| compound | space group | system | method | remark | result |
|---|---|---|---|---|---|
| Cl atom loss from gaseous TiCl3(O2CH) to form TiCl2(O2CH) | - | - | B2GP-PLYP-D3(BJ)//ωB97X-D3(BJ) | not checked against measurements | bond dissociation energy at 0 K 3.38 eV |
| sigma-9 (114)[1-10] symmetric tilt grain boundary in bcc Mo containing Au | - | areal solute density 1/0.84 nm⁻² | DFT (PBEsol) | only its sign in r2SCAN was checked against measurements | Rice-Wang change in cleavage work per impurity atom (negative when embrittling), impurity at its minimum-energy site on either cleaved surface -1.16 eV |
| cyclo[CH2CH2CH2CHCH] adsorbed on Si-terminated ZrSi2(021) (axes c < a < b) | - | - | rev-vdW-DF2 | - | smallest bond length between C of the adsorbate and Si of the surface 1.98 angstrom; maximum C-C bond length within the adsorbate 1.60 angstrom |
| amorphous SiO2 surface with an OH density of 4.1 nm⁻² | - | reaction O-H* + Ru(tmm)(CO)3 → O-Ru(CO)3(tmm·H)* (Ru(tmm)(CO)3 = tricarbonyl(trimethylenemethane)ruthenium) at a full inhibitor layer of pivalic acid (bound by tBuCOOH + OH* → C5H9O2* + H2O; 2.8 per nm²), A = 1.45 nm², P = 10 Pa | transition-state theory on optB88-vdW//r2SCAN+rVV10 | not checked against measurements; one patch of a glass that a learned potential made; the product can fall back, so it assumes a further step that takes 1 s; the slab has a lower form; with estimated vibrations | log10 of the net rate per site in s⁻¹ at 150 °C, ignoring competing reactions -17.7; log10 of the net rate per site in s⁻¹ at 250 °C, ignoring competing reactions -16.6; log10 of the net rate per site in s⁻¹ at 350 °C, ignoring competing reactions -16.2 |
| gas-phase reaction Al(C2H5)2(MeCp) → AlH(C2H5)(MeCp) + C2H4 | - | - | optB88-vdW//PBE0-D3(BJ) | the same calculation in ωB97M-V missed its lab check on main-group barriers | activation enthalpy at 298 K (one step) 130.5 kJ/mol |
| free-standing (001) slab of tetragonal (P42/nmc) Hf0.5Zr0.5O2 with 6 cation layers | - | indexing cell: 3.6 × 3.6 × 5.2 Å, cation order: alternating Hf/Zr planes, H2O coverage: 2 per 26 Å² cell on each face | HSE06 on r2SCAN+rVV10 geometries | not checked against measurements | parent-crystal ΔE vs. bulk monoclinic (P21/c) 124.3 meV per cation |
| Mg-doped wurtzite ZnO with Mg on 75% of cation sites | - | no applied stress, one SQS realization with cell contents Mg36Zn12O48 | DFT (LDA) | not checked against measurements | static dielectric constant in the c-plane, strain-clamped 6.11; ε33^S (static) 7.42 |
| clean Si(001)-(2×1) with one Ga substituted at the closest like top-layer site that is not bonded to the reaction site | - | reaction Si2H6(g) → Si2H5* + H* (dissociative adsorption) at the two atoms of one dimer (bare Si and bare Si), 2.36 nm² simulation cell | r2SCAN+rVV10 | - | TS distance between the two Si atoms that become bonded 2.94 angstrom; d(H–Si) at the TS (bond formed) 1.63 angstrom; R(Si-H) in the transition-state geometry, bond broken 1.68 angstrom; lower bound on the size of the imaginary frequency along the reaction coordinate at the TS 152 1/cm |
| an isolated pair of neutral P and Cs atoms | - | lowest electronic state found, the interaction energy over the bare nuclei's repulsion | scalar-relativistic r2SCAN | not checked against measurements | screening function Φ(R = 0.25 Å) 0.181; screening function Φ(R = 0.3 Å) 0.145; screening function Φ(R = 0.35 Å) 0.115; screening function Φ(R = 0.4 Å) 0.0920; screening function Φ(R = 0.45 Å) 0.0752; screening function Φ(R = 0.5 Å) 0.0627 |
| HfCp2Me2 adsorbed on hydroxylated monoclinic HfO2(-111), with 2.3 terminal OH and 2.3 bridging OH per nm² | - | molecularly adsorbed at 0.76 per nm² | ωB97M-V//r2SCAN+rVV10 | not checked against measurements | adsorption energy (negative if bound) -1.30 eV |
| near-interface V_O, monoclinic HfO2(001) on amorphous SiO2 | - | m-HfO2, 1.7 Å from interface 2, 3×Hf coordination | hybrid DFT (HSE06) | one site in one model; this method missed its lab check | (0/-2) charge transition level above the VBM of amorphous SiO2 6.17 eV; conduction band minimum of amorphous SiO2 minus the (0/-2) charge transition level 1.30 eV |
| a-InGaZnO (In:Ga:Zn = 5:1:6) | - | O atom (bonded to 3 In and 1 Zn; 3.34 Å from the defect) at an O vacancy holding one H (charge +1; as H on metal; the missing O was bonded to 1 In, 1 Ga and 1 Zn; nearest metals Zn at 1.8 Å, Ga at 2.0 Å, In at 2.7 Å, Zn at 3.3 Å and Zn at 3.4 Å) | DFT (r2SCAN) | such values missed their lab check; a learned potential made the glass; the sign means little, as η is near 1 | nuclear quadrupole coupling constant C_Q of ¹⁷O 2.11 MHz; electric-field-gradient (EFG) asymmetry η 0.93 |
| gaseous SiHBrI2 | - | name: bromodiiodosilane | PBE0-D3(BJ)//ωB97X-D3(BJ) | - | vertical ionization energy 9.37 eV |
| elementary step CH2OH* → HCHO* + H* at the Al/Ni-terminated (110) surface of NiAl | - | - | rev-vdW-DF2 | not checked against measurements | ΔrE for separately adsorbed species -0.48 eV |
| Al3Ru2 | I4/mmm | r2SCAN-relaxed structure | DFT (r2SCAN) | - | Fermi velocity averaged over the Fermi surface 6.70 ×10⁵ m/s |
| Sr-doped polar orthorhombic HfO2 (Pca2₁) with Sr on 3.12% of cation sites and charge-compensating vacancies on 1.56% of O sites | - | +3% biaxially strained (001) film, disorder represented by a single Hf31SrO63 SQS, concerted polarization flip, polar and spacer layers exchanging roles | r2SCAN+rVV10 | - | mean anion–cation relative displacement 0.450 angstrom; path-averaged effective charge of an anion -1.81 e |